DFT results

formula; case; functional; remark; mean bond length of Cl bound to 1 cation (at the polarization's negative face) [Å]; mean Bader charge of Cl bound to 1 cation (at the polarization's negative face) [e]; mean bond length of O bound to 3 cations (at the polarization's negative face) [Å]; mean Bader charge of O bound to 3 cations (at the polarization's negative face) [e]
isolated slab with 8 metal-atom layers built from bulk ferroelectric Pca21 Hf0.5Zr0.5O2 in the (101) orientation; P ∥ c, alt. Hf/Zr planes, O swapped for 2 Cl on both sides, 1× per side per 37 Å²; r2SCAN+rVV10; "not checked against measurements; it may have no barrier to the lower form; only metastable"; 2.40; -0.65; 2.09; -1.29